First-principles data

We ran r2SCAN on DyTh3Pd12 (space group P4/mmm) and found that its K_0 is 148 GPa.
We ran r2SCAN on Ca4OF6 (space group P42/nmc, tetragonal) and found that its K_0 is 86 GPa.
When Hf5Sn2 (space group Cmcm, orthorhombic) is calculated with r2SCAN, the K_0 is 112 GPa.
We ran r²SCAN+U+rVV10 on In2V2O7 (space group Fd-3m, cubic) and found that its K_0 is 221 GPa.
We ran r2SCAN on LaMgB5O10 (space group P21/c) and found that its K_0 is 155 GPa.
We ran r²SCAN+rVV10 on La4Pt2Bi (space group I-42d, tetragonal) and found that its K_0 is 39 GPa.
We ran r2SCAN on SmIn2Bi (space group P4/mmm, tetragonal) and found that its K_0 is 56 GPa.
We ran r²SCAN+U on LiMnTiO4 (space group P4322, tetragonal) and found that its K_0 is 122 GPa.
We ran r2SCAN on Sc5SbTe5 (space group C2/m) and found that its K_0 is 56 GPa.
We ran r2SCAN on Ta2AuAl3 (space group P63/mmc, hexagonal) and found that its K_0 is 179 GPa.
We ran r²SCAN+rVV10 on Ca4As2S (space group I-42d) and found that its K_0 is 50 GPa.
We ran r2SCAN on La3ZnRhS7 (space group P63, hexagonal) and found that its K_0 is 55 GPa.